Calculated properties

1. Au₃NbSeTe₃ (R3m): r2SCAN+rVV10 density 9.02 g/cm³, cohesive energy 3.42 eV/atom, states at Fermi level 0.433 per eV per atom
2. ordered RbIn₀.₅Ga₀.₅Te₂ (I-42m): r2SCAN+rVV10 bulk modulus 21 GPa
3. CuAu-type InMg: DFT-PBEsol density 5.14 g/cm³, energy above competing phases -12 meV/atom, states at Fermi level 0.38 per eV per atom
4. N₄Nb₂Ta (P4/mmm): DFT-PBEsol formation energy -1.10 eV per atom
5. CoFeNi₂ (I4/mmm): DFT-r2SCAN density 8.87 g/cm³, energy above competing phases 27 meV/atom, cohesive energy 4.77 eV/atom, states at Fermi level 0.58 per eV per atom
6. ZnMoN2 (P63mc), (10-10) surface: r2SCAN+rVV10 work function 4.92 eV
7. samarium ferrite (R3c): r2SCAN+U, for one domain at 0 K size of the longitudinal piezoelectric coefficient d along c 47.0 pC/N
8. MgO₆Sn₂Sr (R3): DFT-r2SCAN bulk modulus 131 GPa